DFT results

clean TiN(100), reaction MoF6 → MoF6* (between the inhibitors) at a full inhibitor layer of bis(dimethylamino)dimethylsilane (bound by SiMe2(NMe2)2 → SiC4H12N* + C2H6N*; 1.1 per nm²), less one molecule per cell,, at a gas pressure of 10 Pa, in a 1.78 nm² simulation cell; transition-state theory on rev-vdW-DF2//r²SCAN+rVV10 (remark: not checked against measurements; a lower path may exist; from a constrained structure, not a true saddle; the top may be a constrained point on the way into the layer; with estimated vibrations); log10 of net reaction events per site per second at 250 °C, disregarding competing reactions: -15.8; log10 of net reaction events per site per second at 400 °C, disregarding competing reactions: -9.1; log10 of net reaction events per site per second at 550 °C, disregarding competing reactions: -4.7
methylated a-SiO2 (SiOCH model) with 2.8 Si-CH3 and 1.4 OH per nm², reaction [CHO2]* + Ru(EtCp)2 → EtCp* + [CHO2]Ru(EtCp) (Ru(EtCp)2 = bis(ethylcyclopentadienyl)ruthenium) at a full inhibitor layer of HCOOH (bound by HCOOH + OH* → CHO2* + H2O; 1.4 per nm²), at a gas pressure of 10 Pa, in a 1.45 nm² simulation cell; transition-state theory on r²SCAN+rVV10 (remark: not checked against measurements; from a constrained structure, not a true saddle; one patch of a glass that a learned potential made; the slab may have a lower form; with estimated vibrations); log10 of net reaction events per site per second at 150 °C, disregarding competing reactions: -34.0; log10 of net reaction events per site per second at 250 °C, disregarding competing reactions: -27.7; log10 of net reaction events per site per second at 350 °C, disregarding competing reactions: -23.4
amorphous Al2O3 with 7.2 OH/nm², reaction O-H* + RuCpEt(CO)2 → O-RuEt(CO)2* + CpH (RuCpEt(CO)2 = dicarbonyl(cyclopentadienyl)(ethyl)ruthenium), at a gas pressure of 10 Pa, in a 1.11 nm² simulation cell; transition-state theory on ωB97M-V//r²SCAN+rVV10 (remark: r2SCAN+rVV10 missed its lab check on sticking probabilities; a higher saddle may lie on the way; includes a surface proton's move; one patch of a glass that a learned potential made; the slab has a lower form); Arrhenius parameter E_a for the rate constant from the adsorbed state at 250 °C: 1.51 eV; log10 of the forward rate constant from the adsorbed state (s⁻¹) at 250 °C: -1.8
aqueous oxidation of the Si-H bond of Si(NH2)3-H (a cluster model of hydrogen-rich nitride or polysilazane) by peracetic acid, 1 M etchant, +3 explicit H2O, multi-step oxidation; ωB97M-V/SMD//B3LYP-D4 (remark: this method missed its lab check; the vibrations don't confirm a saddle); activation free energy from the separated reactants to the first transition state (Si–O bond formation) at 25 °C: 22.7 kJ/mol